We ran HSE06 on ScNb2Al4 [I4/mmm, no. 139] (lattice parameters set to ScW2Al4 values) and found that its calculated band gap is 0.00 eV.
When MgAgAs-type LuNiSb is calculated with HSE06, the calculated band gap is 0.38 eV.
When Ti2S3 [Immm, no. 71] is calculated with HSE06, the calculated band gap is 0.00 eV.
We ran HSE06 on HfTi2Ag3 [P4/mmm, no. 123] (lattice parameters set to HfTi2Zn3 values) and found that its calculated band gap is 0.00 eV.
We ran DD-PBE0 on LuTl2InCl6 [R3] and found that its calculated band gap is 5.13 eV.
When Pb2Zn2Se3Te [R3m, no. 160] is calculated with M06-SX, the calculated band gap is 1.10 eV.
When Rb4RuO4 [C2/m, no. 12] (shear strain of +1.12% between the [100] and [010] directions) is calculated with r²SCAN, the calculated band gap is 0.62 eV.
When Cs2NaAlF6 [Fm-3m, no. 225] is calculated with LDA, the calculated band gap is 6.77 eV.
When GaAlTeS [P3m1, no. 156] (-2.4% equibiaxial strain in (0001), other strain components zero) is calculated with DD-r2SCANH, the calculated band gap is 1.32 eV.
When La6LuScO2 [Fm-3m] (+1% biaxial strain in the (001) plane, other dimensions held) is calculated with HISS+SOC, the calculated band gap is 0.00 eV.
When ordered PtGe0.5Si0.5 [Pmn21, no. 31] is calculated with SCAN, the calculated band gap is 0.00 eV.
We ran HSE06 on Au2HPS4 [P1, no. 1] (lattice parameters set to Ag2HPS4 values) and found that its calculated band gap is 2.02 eV.
When Al2NP [P3m1, no. 156] is calculated with r2SCANh, the calculated band gap is 0.74 eV.
We ran HSE06 on C3Ge3Si2 [Pmm2, no. 25] and found that its calculated band gap is 0.00 eV.
When Sr2SiF8 [C2/m, no. 12] is calculated with DD-PBE0, the calculated band gap is 12.54 eV.
When AgAlS2 [P42/m, no. 84] (lattice parameters set to AgAlSe2 values) is calculated with HSE06, the calculated band gap is 4.12 eV. When unstrained AgAlS2 (chalcopyrite, I-42d) is measured, the band gap is 3.13 eV.
When Co2NiSi3P6 [C2, no. 5] (-2.4% biaxial strain parallel to (010)) is calculated with r²SCAN, the calculated band gap is 0.00 eV.
When LaCu2Hg2 [Fmmm] is calculated with AM05, the calculated band gap is 0.00 eV.
When Rb3AgBr2 [I4/mmm, no. 139] is calculated with r²SCAN, the calculated band gap is 2.02 eV.
When RuPd2Al3 [P4/mmm, no. 123] is calculated with PBEsol+DMFT, the calculated band gap is 0.00 eV.
When Ag2ZnSiS2Se2 [C2] is calculated with PBEsol, the calculated band gap is 0.75 eV.
We ran HSE06 on YMoN3 [Ama2] and found that its calculated band gap is 1.99 eV.
When AgAl7 [C2/m, no. 12] is calculated with AM05, the calculated band gap is 0.00 eV.
We ran DSH on Pb2TiF8 [C2/m] and found that its calculated band gap is 6.56 eV.